DFT results

Within a mean-field microkinetic model on optB88-vdW//rev-vdW-DF2 (worse than guessing on published processes), thermal (plasma-free) ALD of Ru on Ru(0001), RuOF4 + SiH4 chemistry (doses: 10 Pa for 2 s then 100 Pa for 10 s, with 5 s purges) (remark: this model missed its lab check; some by-products' volatility is assumed; self-limited growth, with solid RuO2 favoured) is found to have a net Ru growth per cycle (400 °C) of 4.0 atoms/nm².

Within DD-RSH-CAM, a substitutional C impurity at the Se site in 2H-molybdenum(IV) selenide [P63/mmc] (remark: a further charge may be stable) is found to have a highest stable charge of 0.00 e and a lowest stable charge of -1 e.

Within r2SCAN+rVV10, isolated Ru atom on a suspended pristine 1T-HfS2 monolayer (remark: not checked against measurements; assumes that the spin changes freely) is found to have a barrier to pass through the sheet from where it lands of 2.62 eV.

Within PBEsol + spin-orbit coupling + Landauer transport, the Σ59 (3 3 10)[1-10] symmetric tilt grain boundary in bcc W (remark: the same calculation in r2SCAN missed its lab check) is found to have a specific resistance of 1.68 fΩ m², a mean electron reflection probability of 57.4 % and a Landauer conductance per area of 0.3423 ×10¹⁵ S/m².

Within r2SCAN, ZrO2 (polar orthorhombic Pca2₁) doped with La on 6.25% of the cation sublattice and charge-balanced by vacancies on 1.56% of O sites (Zr30La2O63 SQS (one configuration), (111) film, in-plane strain -3% biaxial, single domain, long axis labelled 1, polarization axis labelled 3 with its sense taken from the fluorite parent) (remark: not checked against measurements) is found to have a piezoelectric constant e33 of -2.30 C/m², a piezoelectric constant e31 of -0.48 C/m², a piezoelectric constant e32 of -2.96 C/m², a piezoelectric constant e15 of 0.11 C/m² and a piezoelectric constant e24 of 1.07 C/m².

Al(N(CH3)2)2I* → Al(N(CH3)2)2* + I* on the Al-terminated Al3Ta(110) surface was studied in harmonic transition-state theory on RPBE//rev-vdW-DF2, where its log10 of the forward rate constant in s⁻¹ (200 °C) equals 9.6, its log10 of the forward rate constant in s⁻¹ (300 °C) equals 10.2, its log10 of the forward rate constant in s⁻¹ (400 °C) equals 10.6, its log10 of the backward rate constant in s⁻¹ (300 °C, per site at unit coverages) equals 10.7 and its log10 of the reaction probability per collision from the gas (300 °C) equals 0.0.

A C atom (bonded to 3 H and Al; one of 2 alike) of intact adsorbed AlMe3 on dried amorphous SiO2, with strained, exposed Si and 1.4 free OH per nm² (coverage 0.69 per nm²) was studied in HSE06 ΔSCF on r2SCAN+rVV10 geometries (remark: its lab check passed, but had no case like this; one small patch, and a learned potential made the glass; the surface is metastable, as it has a lower form; partly dissociated, with a bond stretched by over 18%; at best metastable, as a reacted form is lower), where its core-level C 1s binding energy (from the vacuum level of the adsorbate-free surface, calibrated to one measured line) equals 289.72 eV.

A substitutional Sb impurity at the Al site in aluminium arsenide (q = +2, defect density 1×10²⁰ cm⁻³, without phonon-carrier scattering) was studied in HSE06 (partly with r2SCAN force constants) + T-matrix and Boltzmann transport (remark: the same calculation in r2SCAN missed its lab check on dopants that give free carriers; the defect's scattering is probably a little low; from a small supercell, whose images affect the defect strongly), where its mean phonon-defect scattering rate from the force-constant change alone (0.5 THz) equals 0.0032 ns⁻¹, its mean phonon-defect scattering rate from the force-constant change alone (1 THz) equals 0.084 ns⁻¹, its mean phonon-defect scattering rate from the force-constant change alone (1.5 THz) equals 0.54 ns⁻¹, its mean phonon-defect scattering rate from the force-constant change alone (2 THz) equals 2.6 ns⁻¹, its mean phonon-defect scattering rate from the force-constant change alone (3 THz) equals 41 ns⁻¹ and its mean phonon-defect scattering rate from the force-constant change alone (4 THz) equals 19 ns⁻¹.

Within r2SCAN+rVV10, the reaction MoO2Cl2 → MoOCl2* + O* at a full inhibitor layer of methanethiol (bound by MeSH → CH3S* + ½ H2; 7.8 per nm²), less one molecule per cell, on bare molybdenum(110) (1.54 nm² of surface per supercell) (remark: the inhibitors move aside, over an unknown barrier) is found to have a reacting Mo-O distance at the transition state (shorter of two) of 1.96 Å and a reacting Mo-O distance at the transition state (longer of two) of 2.43 Å.

Within PBEsol ΔSCF on r2SCAN+rVV10 geometries, an In atom (in C2H6In; bonded to 2 C, and to 3 Rh of the surface) of the adsorbed product of the step InMe3 → InMe2* + Me* on clean (111) surface of rhodium (coverage 1.01 × 10¹⁴ cm⁻²) (remark: its lab check passed, but had no case like this; its calibration, in a metal, may not carry over; the product may have lower forms) is found to have a core-level In 3d5/2 binding energy (from the Fermi level, calibrated to one measured line) of 443.35 eV.

Within r2SCAN with half a core hole, an O atom (neighbours Zn at 1.90 Å (which has 4 O), Zn at 1.92 Å (4 O), Zn at 2.00 Å (4 O), Zn at 2.01 Å (5 O)) in amorphous In-Ga-Zn oxide (In:Ga:Zn = 4:2:3) (defect-free, quenched sample 1, 1 eV broadening, energy scale calibrated to ZnO's measured peak) (remark: such values missed their lab check; a learned potential made the glass) is found to have an onset of the O K-edge absorption (where the cross-section reaches 0.25 Mb) of 532.50 eV, a centroid of the O K-edge absorption (over 528 to 548 eV) of 539.15 eV, a peak energy of the O K-edge absorption (1st of 3 peaks) of 535.8 eV, a peak energy of the O K-edge absorption (2nd of 3 peaks) of 537.5 eV and a peak energy of the O K-edge absorption (3rd of 3 peaks) of 543.3 eV.

P on Si's site in Si2ON2 [Cmc21] (with the pure elements as reservoirs) was studied in rev-vdW-DF2 with HSE06 band edges (remark: not checked against measurements), where its formation energy with Fermi level in mid gap equals 3.07 eV and its most stable charge with Fermi level in mid gap equals 1 e.